formula, case, method, formation energy of ionized Ga with the Fermi level at the conduction band minimum [eV]
B3 magnesium selenide, Ga incorporated on the Mg sublattice (Ga_Mg), "derived from HSE06, and from the study of a defect (r2SCAN+rVV10, against HSE06's band edges, with one trapped carrier's self-interaction removed)", 1.98